DFT results

crystal & system & theory & remark & log K$_{eq}$ at 25 °C \\
\hline
complexation of aqueous Sn(OH)$_{4}$(H$_{2}$O)$_{2}$ by C$_{5}$H$_{8}$O$_{2}$ to form Sn(C$_{5}$H$_{7}$O$_{2}$)(OH)$_{3}$(H$_{2}$O) plus 2 H$_{2}$O & ligand, in any protonation state: acetylacetonate & LC-ωPBE-D3(BJ)/SMD//B3LYP-D4 with no outer waters & not checked against measurements, and ωB97M-V/SMD's mean absolute error on binding constants is 8.1 log units & 4.2 \\
aqueous ligand exchange reaction [MoO$_{4}$]²⁻ + H$_{2}$O$_{2}$ → [MoO$_{3}$(O$_{2}$)]²⁻ + H$_{2}$O & ligand, in any protonation state: peroxide & ωB97M-V/C-PCM//B3LYP-D4 with no outer waters & not checked against measurements, and ωB97M-V/SMD's mean absolute error on binding constants is 8.1 log units & 3.4 \\